First-principles data

CuAl2-type Ta2Ni (I4/mcm), (101) surface, 5.6 Å film
functional: EAM (force field)
E_surf: 2.3 J/m^2

ScTlS2 (P63/mmc), (11-20) slab, slab thickness = 3.8 Å
functional: r²SCAN
calculated minimum vertical band gap: 2.987 eV

GdYSb2 (R-3m), Zr substituting for Gd, 1 in 7
functional: GGA-PBE
remark: doubtful
density of states N(E) averaged over approximately E_F ± 0.4 eV: 0.387 states/eV per atom
spin polarisation near the Fermi level: -53.22 %

NbS2, sheet
functional: GGA-PBEsol
remark: doubtful
density of states N(E) averaged over approximately E_F ± 0.4 eV: 0.664 states/eV per atom